DFT results

| formula | symmetry | system | theory | remark | result |
|---|---|---|---|---|---|
| bare W(110) surface | - | HfCl4 adsorbed on a full inhibitor layer of dichlorodimethylsilane (bound by SiMe2Cl2 → SiC2H6* + 2 Cl*; 2.0 per nm²), less one molecule per cell,, 1.48 nm² cell, gas at 10 Pa | transition-state theory on optB88-vdW//r2SCAN+rVV10 | not checked against measurements; the inhibitors move aside, over an unknown barrier; with estimated vibrations | log10 of the equilibrium site occupancy (fraction of sites) by the intact molecule at 250 °C, neglecting reactions 0.0 |
| Pb2ZrTiO6 (PZT 50/50) | R3m | Mo interstitial (Mo_i) | HSE06 | this charge state isn't settled | nearest-neighbour distance d_NN of Mo (neighbour: O), charge +6 1.83 Å; nearest-neighbour distance d_NN of Mo (neighbour: O), charge +4 1.95 Å; nearest-neighbour distance d_NN of Mo (neighbour: O), charge +3 2.04 Å; nearest-neighbour distance d_NN of Mo (neighbour: O), charge +2 2.07 Å; nearest-neighbour distance d_NN of Mo (neighbour: O), charge +1 2.11 Å; nearest-neighbour distance d_NN of Mo (neighbour: O), charge 0 2.15 Å |
| Zn(C2H5)_ads + MoO2Br2_ads → Zn(C2H5)Br_ads + MoO2Br_ads over Mo(110) | - | - | RPBE//rev-vdW-DF2 | only an estimate, as no saddle converged; a reactant or product has no intact minimum | E_TS − E_IS, with the reactants adsorbed separately as the initial state 1.05 eV |
| amorphous In-Ga-O with In:Ga = 1:1 | - | In atom (bonded to 6 O; 3.19 Å from the defect) at interstitial H (charge -1; as H on metal; nearest metals Ga at 1.7 Å, Ga at 2.2 Å, In at 2.3 Å, In at 2.9 Å and Ga at 3.1 Å) | LAK on r2SCAN geometries | such values missed their lab check, which had only other elements; a learned potential made the glass; usually not the lowest form at this charge; includes a lasting rearrangement of the glass | ¹¹⁵In nuclear quadrupole coupling constant (C_Q) 345 MHz |
| the gas-phase dissociation GaCl(NH2) → Ga(NH2) + Cl | - | - | CCSD(T)//ωB97X-D3(BJ) | not checked against measurements | ΔE_diss(0 K) 2.38 eV |
| one molybdenum atom on an unsupported 1H-phase MoSe2 monolayer with one selenium vacancy on the upper side | - | - | r2SCAN+rVV10 | not checked against measurements; the top is a crossing of two electronic states; from below, a trap on the path costs more to leave; assumes that the spin changes freely | energy barrier for penetration through the sheet from above, measured from the landing site 2.93 eV; energy barrier for penetration through the sheet from below, measured from the landing site 0.47 eV |
| an isolated pair of neutral N and Hf atoms | - | lowest electronic state found, relative to the separate atoms | scalar-relativistic CCSD(T) | not checked against measurements; lacks spin-orbit coupling, which matters here; less sure, as one determinant describes the pair poorly | interatomic potential energy U(r) at r = 0.8 Å 130.8 eV |
| Zr–O bond cleavage in Zr(OH)2F-OZr(OH)3 (a cluster model of ZrO2) by H2O2 in aqueous solution with the reagent's O–O bond left intact | - | 3 further explicit waters, etchant at 1 mol/L, a path on which the metal first binds the new group | r2SCAN-D4/SMD//B3LYP-D4 | this method missed its lab check; a lower path may exist; the metal has fewer neighbors than in many solids, so may react far more easily than its film; the metal may hold too few waters; ωB97M-V's barriers on metals are below measured ones; forms with a further bridge, which can be much lower, were left out | Gibbs free energy barrier at 25 °C (largest rise from the reactants or any preceding minimum, including off-path minima) 89.2 kJ/mol; per-bond log10 TST rate (rate in s⁻¹) for 1 M etchant at T = 25 °C -2.8 |
| InGaZnO4 | P2/m | Se on O's site, with its cations ordered, on the O site with 1 Ga + 3 In neighbours at a mean 2.15 Å, net spin 0 μB at charge +6 and 1 μB at charge +5, in a metastable form at charge +6 | HISS | it has rearranged away from the named sites; the same atoms are lower as another defect; one charge is never the lowest (negative U); an unsure charge correction; this method missed its lab check | E(+6/+5) - E_VBM 1.59 eV; E_CBM - E(+6/+5) 2.46 eV |
| a shorted capacitor of tetragonal (P4mm) PbTiO3 (001) between Rh(001) electrodes | - | 17 cation planes thick, ending in PbO, fcc Rh strained to fit the film, abrupt single-domain model | LDA on r2SCAN+rVV10 geometries | the same calculation in r2SCAN+rVV10 missed its lab check; includes any change in the interface's bonding | Φ_n(P away from electrode) − Φ_n(P toward electrode) 0.23 eV |
| tricarbonyl(1,3-cyclohexadiene)ruthenium adsorbed on amorphous SiO2 with 4.1 Si-CH3 per nm² | - | coverage 0.69 per nm², intact | r2SCAN+rVV10 | one small patch, and a learned potential made the glass | shortest nonbonded H···O distance between adsorbate H and surface O 2.40 Å |
| Cu on W's site in amorphous W36Si14N50 | - | mean over sites | RPBE on r2SCAN geometries | not checked against measurements; a learned potential made the glass; the glass settled further at some sites | substitution energy relative to bulk Cu and bulk W 0.24 eV |
| gas-phase dissociation PMe2 → PMe + CH3 | - | - | ωB97M-V//ωB97X-D3(BJ) | not checked against measurements | ΔE_diss(0 K) 2.95 eV |
| gaseous AlMe2(NCO) | - | name: (isocyanato)dimethylaluminium | ωB97M-V//ωB97X-D3(BJ) | - | C 2p contribution to the orbital from which the electron is removed in vertical ionisation 57 %; N 2p contribution to the orbital from which the electron is removed in vertical ionisation 20 %; O 2p contribution to the orbital from which the electron is removed in vertical ionisation 11 %; Al 3p contribution to the orbital from which the electron is removed in vertical ionisation 4 %; root-mean-square (RMS) radius of the orbital from which the electron is removed in vertical ionization 2.3 Å |
| Ta2 cluster on freestanding monolayer MoS2 with one in 16 top S atoms missing | - | unreacted with the surface | r2SCAN+rVV10 | this method missed its lab check; only one of the forms has an atom in the vacancy; rests on an intact structure that is metastable against reacting with the surface; the flat form isn't level | energy of the heaped or upright form less the flat-lying form 4.35 eV |
| interstitial H near the interface of nitrided SiO2 on the polar faces of 4H-SiC | - | 1.2 Å into the amorphous SiO2 from interface 2, the C face, (000-1), of 4H-SiC against nitrided SiO2, bonded to 1 N at charge +1, bonded to 1 O at charge -1 | r2SCAN | one site in one model; shallow levels aren't counted; the H stays a proton, with its electrons on the stack's own atoms; its depth differs with its charge | most stable defect charge state at the valence-band edge of 4H-SiC 1 e; stable charge state at the CBM of 4H-SiC -1 e |
| gas-phase dissociative electron attachment e⁻ + Ir(OMe)2 → Ir(OMe) + OCH3⁻ | - | - | B2GP-PLYP-D3(BJ)//ωB97X-D3(BJ) | not checked against measurements; a ground state's spin is unsure | E_th (thermochemical, 0 K) 2.22 eV |
| amorphous 1:3:2 indium-gallium-zinc oxide | - | Ga atom (bonded to 4 O; 2.76 Å from the defect) at an O vacancy holding two H (charge +2; as one H on metal and a hydroxyl; the missing O was bonded to 1 Ga and 3 Zn; nearest metals Ga at 1.7 Å, Zn at 2.1 Å, Zn at 2.2 Å, Zn at 2.7 Å and Ga at 3.0 Å) | r2SCAN | not checked against measurements; a learned potential made the glass; includes a lasting rearrangement of the glass; without the cell's charged background, about 0.2 eV higher per unit of positive charge; with the core hole its sign may differ | Ga 1s binding energy shift in the initial-state approximation, relative to the Ga mean in the pristine film 0.15 eV; initial-state Ga 1s core-level binding energy shift relative to the same atom in the defect-free structure 0.24 eV |
| amorphous 1:1:4 indium-gallium-zinc oxide | - | Zn atom (bonded to 5 O; to 4 O without the defect; 2.43 Å from the defect) at interstitial H (charge +1; as a hydroxyl; nearest metals Zn at 2.3 Å, Zn at 2.4 Å, Zn at 2.4 Å, Zn at 2.6 Å and Zn at 2.7 Å) | r2SCAN | not checked against measurements; a learned potential made the glass; includes a lasting rearrangement of the glass; without the cell's charged background, about 0.2 eV higher per unit of positive charge; with the core hole its sign may differ | Zn 1s binding energy shift in the initial-state approximation, relative to the Zn mean in the pristine film -0.23 eV; initial-state Zn 1s core-level binding energy shift relative to the same atom in the defect-free structure -0.02 eV |
| CH3C(CH2)OH adsorbed at the Ru/Si-terminated (110) face of CsCl-type RuSi | - | - | rev-vdW-DF2 | - | nearest surface Ru distance from adsorbate C 2.35 Å; maximum C-C bond length within the adsorbate 1.49 Å; internal C-O bond length of the adsorbate 1.34 Å |
| aqueous conversion of [Cu(C5H7O2)(H2O)4]⁺ (octahedral, doublet, ligand bound by 2 carbonyl O) to [Cu(C5H7O2)(H2O)3]⁺ (square pyramidal, doublet, ligand bound by 2 carbonyl O) | - | balanced by liquid water; ligand, in any protonation state: acetylacetonate | PBE0-D3(BJ)/SMD//B3LYP-D4 with no outer waters | not checked against measurements | standard Gibbs free energy change at 25 °C -5.8 kJ/mol |
| polar orthorhombic (Pca21) Hf0.5Zr0.5O2 with Sr on 3.12% of the cation sites and compensating vacancies on 1.56% of the O sites | - | (001) film at -3% biaxial strain, one quasi-random Zr16Hf15SrO63 cell, single domain, axis 1 the long one and 3 along the polarization as counted from fluorite | LDA | not checked against measurements; functionals disagree widely | piezoelectric stress coefficient e33 -0.91 C m⁻² |
| amorphous Si3N4 (NH2: 4.3 nm⁻², NH: 4.3 nm⁻²) | - | C atom (bonded to 3 H and In; one of 3 alike) of intact adsorbed InMe3, coverage 0.86 per nm² | r2SCAN on r2SCAN+rVV10 geometries | one small patch, and a learned potential made the glass; the surface is metastable, as it has a lower form; at best metastable, as a reacted form is lower | atoms-in-molecules (AIM) charge on C in the ground state -0.36 e; atoms-in-molecules (AIM) charge on C with the core vacancy present and its charge counted -1.21 e; adsorbate's uptake of Bader electrons in response to core ionisation (overstates the charge transfer) 0.10; CLS_max − CLS_min for C 1s over like atoms (initial state) 0.22 eV |
| fluorinated β-Ga2O3(010), with 11.6 F per nm² | - | ligand transfer F* + HCl → Cl* + HF, which hands Cl to a top Ga atom (originally bonded to 3 F and 2 O), 1.37 nm² cell | RPBE//r2SCAN+rVV10 | r2SCAN+rVV10 missed its lab check on barriers; a higher saddle may lie on the way; the saddle covers only a later part of the step; the saddle covers only part of the step; the saddle may be that of another motion; the surface is metastable, as it has a lower form | activation energy of the reverse reaction, measured from the adsorbed products 0.69 eV |
| Pt(CH3)2 + SiH2Cl2 → Pt(SiH2Cl)(CH3)2Cl (gas phase, oxidative addition) | - | - | ωB97M-V//ωB97X-D3(BJ) | this method missed its lab check on transition metals' reaction enthalpies | heat of reaction ΔH at 298 K -81.1 kJ/mol; reaction Gibbs free energy (T = 100 °C, p = 1 bar) -21.1 kJ/mol; reaction Gibbs free energy (T = 200 °C, p = 1 bar) -3.9 kJ/mol; reaction Gibbs free energy (T = 300 °C, p = 1 bar) 13.1 kJ/mol; reaction Gibbs free energy (T = 400 °C, p = 1 bar) 30.2 kJ/mol |
| gaseous MoF | - | name: molybdenum monofluoride | binary-encounter-Bethe (BEB) theory on Hartree-Fock orbitals with an ωB97M-V threshold | not checked against measurements; Hartree-Fock's electronic state may differ from DFT's | ionization rate constant K_iz for Maxwellian electrons at T_e = 2 eV 4.2e-16 m³/s; ionization rate constant K_iz for Maxwellian electrons at T_e = 3 eV 2.4e-15 m³/s; ionization rate constant K_iz for Maxwellian electrons at T_e = 5 eV 1.2e-14 m³/s; ionization rate constant K_iz for Maxwellian electrons at T_e = 10 eV 5e-14 m³/s |
| gaseous AlH(OH2)⁺ | - | doublet, cation of: aquahydridoaluminium | ωB97X-D3(BJ) | - | center–ligand internuclear distance R(Al–H) 1.577 Å; R_Al–O 1.919 Å; H–Al–O interatomic angle 101 degrees |
| Al2O3 on (001) silicon | - | Al atom (bonded to 4 O at 1.75 to 1.79 Å; 7.2 Å into the amorphous Al2O3 from the interface) in a stack | HSE06 | one small model of the interface | aluminum partial atomic charge (IAO scheme, ground state) 1.36 e |
| isolated Cu adatom on Al(111) at an A step (square microfacet) | - | - | RPBE | - | relative energy of the lower-edge step site (terrace = 0) -0.780 eV |
| Ca,Nb-codoped polar orthorhombic Hf0.5Zr0.5O2 (Pca2₁) with 6.25% Ca and 12.5% Nb on the cation sites | - | stress-free, one quasi-random Hf13Zr13Nb4Ca2O64 cell, single domain, axis 1 the long one and 3 along the polarization as counted from fluorite | r2SCAN | not checked against measurements | 33 component of the piezoelectric strain tensor d -2.2 pm/V; 31 component of the piezoelectric strain tensor d -5.8 pm/V; 32 component of the piezoelectric strain tensor d -2.5 pm/V; 15 component of the piezoelectric strain tensor d -3.3 pm/V; 24 component of the piezoelectric strain tensor d 11.2 pm/V; clamped-film piezoelectric coefficient d33,f along c -4.54 pm/V |
| cubic diamond (carbon) | - | substitutional Ni dopant (Ni_C) | DD-RSH-CAM | this method missed its lab check on levels | PL band width W(300 K) for electron capture by the 0 state 0.33 eV |
| Si–H bond-breaking reaction of the model silicon cluster SiH(SiH3)2-H with HF2⁻ in water | - | no further explicit waters, etchant at 1 mol/L, associative path | ωB97M-V/C-PCM//B3LYP-D4 | this method missed its lab check; with so few waters the separated reactants lie too high, so the etchant seems too reactive | ΔG‡ at 25 °C (maximum rise in G from the reactants or any prior minimum) 77.4 kJ/mol; per-bond log10 TST rate (rate in s⁻¹) for 1 M etchant at T = 25 °C -0.8 |